| formula | symmetry | theory | bulk modulus [GPa] |
|---|---|---|---|
| NaCl-type SSc | - | PBEsol | 112 |
| AlP₃Sc₂ | Immm | PET-OMat-S (machine-learned potential) | 93 |
| CoFeNiPt | Pmmm | EAM (force field) | 185 |
| Li₇O₆Sb | R3 | PET-OMAD-S (machine-learned potential) | 92 |
| OsRuAs4 | P2/m | PET-MAD-S 1.6 (machine-learned potential) | 154 |
| Ga₃InS₃Se | P3m1 | PBE+D3(BJ) | 32 |
| N₃Sc₂Y | Immm | SevenNet-l3i5 (machine-learned potential) | 180 |
| AuNiPd₂Si₄ | Pm | MACE-MPA-0 (machine-learned potential) | 136 |